{"formula": "O₃Rb₃Tl", "sg": "#14", "xc": "r2SCAN", "V_zz at the Tl nucleus [×10²¹ V/m²]": 33.2, "asymmetry parameter of the electric field gradient at Tl": 0.47}
{"formula": "Sr2BiPtO6", "sg": "C2/m", "xc": "r2SCAN", "V_zz at the Sr nucleus [×10²¹ V/m²]": -7.49, "asymmetry parameter of the electric field gradient at Sr": 0.52, "absolute value of the nuclear quadrupole coupling constant of strontium [MHz]": 55.3, "highest-frequency Sr NQR line [MHz]": 9.01, "V_zz at the Bi nucleus [×10²¹ V/m²]": -42.6, "asymmetry parameter of the electric field gradient at Bi": 0.02}
{"formula": "Y2In3Sn", "sg": "Pmm2", "xc": "r2SCAN", "V_zz at the Sn nucleus [×10²¹ V/m²]": 3.82, "asymmetry parameter of the electric field gradient at Sn": 0.35}
{"formula": "Ac₃CeK₃O₈", "sg": "#166", "xc": "r2SCAN", "V_zz at the Ac nucleus [×10²¹ V/m²]": 52.9, "asymmetry parameter of the electric field gradient at Ac": 0.38}
{"formula": "F₃GeIn", "sg": "#11", "xc": "r2SCAN+rVV10", "V_zz at the In nucleus [×10²¹ V/m²]": -3.61, "asymmetry parameter of the electric field gradient at In": 0.49, "absolute value of the nuclear quadrupole coupling constant of indium [MHz]": 67.4, "highest-frequency In NQR line [MHz]": 11.0, "V_zz at the Ge nucleus [×10²¹ V/m²]": -19.3, "asymmetry parameter of the electric field gradient at Ge": 0.18}
{"formula": "FeCo6Pt12", "sg": "R-3", "xc": "r2SCAN", "V_zz at the Fe nucleus [×10²¹ V/m²]": 0.34, "asymmetry parameter of the electric field gradient at Fe": 0.00, "V_zz at the Co nucleus [×10²¹ V/m²]": 5.39, "asymmetry parameter of the electric field gradient at Co": 0.45, "absolute value of the nuclear quadrupole coupling constant of cobalt [MHz]": 54.8, "highest-frequency Co NQR line [MHz]": 11.5}
{"formula": "MgRh₅Sc₂Si₂", "sg": "#127", "xc": "r2SCAN", "V_zz at the Sc nucleus [×10²¹ V/m²]": -2.11, "asymmetry parameter of the electric field gradient at Sc": 0.34, "absolute value of the nuclear quadrupole coupling constant of scandium [MHz]": 11.2, "highest-frequency Sc NQR line [MHz]": 2.38, "V_zz at the Mg nucleus [×10²¹ V/m²]": 0.02, "V_zz at the Si nucleus [×10²¹ V/m²]": -1.64}
{"formula": "Cs2PdBr4", "sg": "P4/mmm", "xc": "r2SCAN+rVV10", "V_zz at the Cs nucleus [×10²¹ V/m²]": 4.05, "asymmetry parameter of the electric field gradient at Cs": 0.89, "absolute value of the nuclear quadrupole coupling constant of cesium [MHz]": 0.336, "highest-frequency Cs NQR line [MHz]": 0.066, "V_zz at the Br nucleus [×10²¹ V/m²]": 37.5, "asymmetry parameter of the electric field gradient at Br": 0.20}